Computed values

According to r2SCAN meta-GGA, an O atom (bonded to 2 Ga and 1 Zn; 2.92 Å from the defect) at an O vacancy holding two H (charge 0; as two H on metals; the missing O was bonded to 2 Ga and 1 Zn; nearest metals Ga at 1.7 Å, Ga at 1.9 Å, Zn at 2.0 Å, Zn at 3.8 Å and In at 3.9 Å) in a-InGaZnO4 (remark: such values missed their lab check; a learned potential made the glass) has a C_Q (e²qQ/h) of ¹⁷O of 4.87 MHz and an EFG asymmetry parameter η of 0.37.